Formula; Symmetry; System; Method; Remark; Result
Al2PSb; Pmc21; +2.4% uniaxial strain along [001], other dimensions held; DFT (r2SCAN); -; computed energy band gap 1.21 eV
orthorhombic Ni3PdSi4; #38; -; vdW-DF-cx; doubtful: it includes the strain energy of another functional's geometry; E_f -0.48 eV atom⁻¹